With GGA-PBEsol, we obtain for Na4CaCS (P-6m2) a D_calc of 1.947 g/cc, a mean nearest-neighbour distance of 2.678 angstrom, an a-axis lattice constant of 4.491 angstrom, a unit-cell edge length c of 8.598 angstrom and a mean distance between the calcium site and the 3 closest atoms of 2.593 angstrom.
With MACE-MPA-0+D3(BJ) (machine-learned potential), we obtain for PbAl2HfO6 (P4/mmm) a min. optical phonon freq. at Γ (imag. as negative) of -184.5 cm^-1.
With MACE-MPA-0 (machine-learned potential), we obtain for Ba2LaAg5Te6 (C2/m) a min. optical phonon freq. at Γ (imag. as negative) of 19.46 cm^-1.
With optB88-vdW, we obtain for Mo2STe3 (Imm2) a hole effective mass mh* harmonically averaged over directions of 0.999 m₀.
With PW91, we obtain for Sc2Al (P6_3/mmc) (remark: doubtful: it includes the strain energy of another functional's geometry) a formation energy from the elements of -0.36 eV per atom.
With GGA-PBE, we obtain for ordered Sn0.5Ge0.5O2 (Cmmm) (applied [001]–[010] shear of +3.6%) (remark: without LO-TO splitting) a highest phonon wavenumber at q = 0 (without LO–TO splitting) of 728 cm^-1.
With MS2, we obtain for ZrTaSiGe (Pmm2) (at p = 4 GPa) a N(E) within ~0.2 eV of EF of 0.413 states/eV per atom.
Calculations on Mn2PCl (Cm) (biaxial ε∥ = +2.4%, (001) plane) with r²SCAN yield a net magnetization of 0.00 μB per atom.
With GGA-PBEsol, we obtain for Te2Nb2O9 (Fdd2) a mean atomic volume of 13.9 A^3/atom.
Calculations on ordered Zn0.75Hg0.25Te (Amm2) (atomic ordering with Ima2 symmetry) with HSE06@PBE yield a calculated band-gap energy of 1.41 eV.
With PW91, we obtain for Zr2CN (R-3m) a N(E) within ~0.2 eV of EF of 0.261 states/eV per atom and an average band velocity magnitude at EF of 7.968 10⁵ m/s.
Calculations on VN (F-43m) with LAK yield a formation energy from the elements of -0.95 eV per atom. In the lab, VN (cubic, Fm-3m) shows a formation enthalpy of -217.1 kJ/mol, or -1.125 eV/atom (298 K).
With GGA-PBE, we obtain for ordered In0.5Al0.5P0.5As0.5 (Pmm2) (biaxial ε∥ = +3%, (001) plane) a d_max from As to its first coordination shell of 2.651 angstrom and a strain component in the direction normal to (001) of -3.173 %.
With HSE06@PBE, we obtain for BaCaYBiO6 (F-43m) a calculated minimum direct band gap of 3.738 eV.
Calculations on Ti2V2CN (C2/m) with r²SCAN yield an a-axis lattice constant of 9.092 angstrom, a b of 6.845 angstrom, a unit-cell edge length c of 5.990 angstrom, a D_calc of 5.286 g/cc, a mean nearest-neighbour distance of 2.022 angstrom and a cell angle beta (conventional cell) of 131.1 deg.
Calculations on In6AlAs5Sb2 (Cm) (uniaxial [010] strain of +0.5%) with PET-OMat-S (machine-learned potential) yield a mean atomic volume of 30.6 A^3/atom.
With GGA-PBEsol, we obtain for KLaCrO3 (Imm2) (remark: not the ground state) a formation energy from the elements of -2.18 eV per atom.
With GGA-PBEsol, we obtain for In2AlAs2Sb (Imm2) (uniaxial [001] strain of -2%) a d_max from Sb to its first coordination shell of 2.768 angstrom and an average lateral strain of 0.697 %.
With GGA-PBE, we obtain for ordered Si1.5Ge1.5N4 (Pm) (applied [100]–[010] shear of +4.5%) a strain energy Es of 5.630 meV/atom and a τ_shear of 3.447 GPa.
With PBE+U, we obtain for KMnGaF6 (Imma) a net magnetization of 0.00 μB per atom.
Calculations on IrNi (Cmmm) with GGA-PBEsol yield a mean atomic volume of 12.8 A^3/atom.
With r²SCAN, we obtain for ordered Sb2Se0.5Te2.5 (P1) (remark: doubtful: the gap is so narrow that the bands may be inverted) a hole effective mass mh* harmonically averaged over directions of 0.106 m₀.
Calculations on K2NaYF6 double perovskite with r²SCAN (remark: doubtful) yield a hole effective mass mh* harmonically averaged over directions of 4.394 m₀.
With r²SCAN, we obtain for Sc3InAl2N6 (Cm) a formation energy from the elements of -1.47 eV per atom.